Computed values

Cl on O's site in amorphous In-Zn oxide (In:Zn = 1:2) / DFT (r2SCAN) (remark: a learned potential made the glass; not checked against measurements; the sites that gave a value needn't be typical) / SD over sites of the energy of incorporation from ½Cl₂ into an existing oxygen vacancy (charge 0 before, +1 after, Fermi level at the conduction band edge) 0.45 eV / SD over sites of the energy of incorporation from ½Cl₂ into an existing oxygen vacancy (charge +2 before, +1 after, Fermi level at the conduction band edge) 1.01 eV